Computed values

Q: What does PBE give for a (11-20) film of NaBiS2 (about 8 Å thick ({110} on the underlying cubic axes))?
A: The VBM depth below vacuum is 4.75 eV.

Q: What does PBEsol give for the (110) surface of thallium lead triiodide (TlPbI3) [Cmcm] (8.7 Å thick)?
A: The VBM depth below vacuum is 5.90 eV.

Task: estimate the HSE06 result for a (11-20)-oriented Al2 As1 In1 Sb2 surface [P3m1] (6.6 Å thick).
Answer: VBM depth below vacuum 5.35 eV

Task: estimate the r²SCAN result for the (010) surface of Cu2GeSe3 [Cc] (11.8 Å film).
Answer: VBM depth below vacuum 5.04 eV

Q: What does LDA give for an isolated sheet of Hf1 S1 Se1 [C2/m] (3 layers thick)?
A: The VBM depth below vacuum is 5.83 eV.

Q: What does LAK give for an isolated sheet of sodium silver bismuth chloride NaAgBi2Cl8?
A: The VBM depth below vacuum is 6.52 eV.

Task: estimate the optB86b-vdW result for an isolated sheet of Ge2 S5 Sc2.
Answer: VBM depth below vacuum 6.07 eV

Q: What does r²SCAN give for the (010) surface of ditantalum pentoxide (Ta2O5) [Cmmm] (6.5 Å thick)?
A: The VBM depth below vacuum is 5.88 eV.